Computed values

We ran LAK on r2SCAN geometries on an O atom (bonded to 2 Ga and 1 Zn; 3.24 Å from the defect) at interstitial H (charge +1; as a hydroxyl; nearest metals Ga at 2.4 Å, Ga at 2.5 Å, Ga at 2.6 Å, Zn at 2.9 Å and Zn at 3.1 Å) in amorphous Ga-Zn oxide (Ga:Zn = 1:1) (remark: such values missed their lab check; a learned potential made the glass; includes a lasting rearrangement of the glass) and found that its NQCC C_Q for ¹⁷O is 5.02 MHz. When the ligand transfer F* + HCl → Cl* + HF, which hands Cl to a top Ca atom (originally bonded to 7 F) on CaF2(111) (1.52 nm² cell) is calculated with ωB97M-V//r2SCAN+rVV10 (remark: not checked against measurements), the energy of the most strongly bound state found relative to the separated reactants is -0.80 eV and the reaction energy from the most strongly bound state found to the separated products is 0.60 eV. When the reaction Si3H8* → SiH3SiHSiH3* + H* on Si-terminated tetragonal WSi2(112) precovered with 6.4 Br per nm² (1.24 nm² cell) is calculated with harmonic transition-state theory on RPBE//rev-vdW-DF2 (remark: the surface itself rearranges; the layer has a lower arrangement that the search missed; the layer rearranges into a higher form than its reference, and a lower one may exist; the reactant is unbound in this method, so this means little), the log10 of the forward rate coefficient in s⁻¹ at 200 °C is -9.7, the log10 of the forward rate coefficient in s⁻¹ at 300 °C is -6.0 and the log10 of the forward rate coefficient in s⁻¹ at 400 °C is -3.5. When Mo on Al's site in alpha-Al2O3 (R-3c) (charge +1, spin 1, about C1 symmetry) is calculated with PBEsol on HSE06 geometries, the summed spin population Σρ(Al) is 0.06 electrons, the summed spin population Σρ(Mo) is 1.50 electrons and the summed spin population Σρ(O) is 0.45 electrons.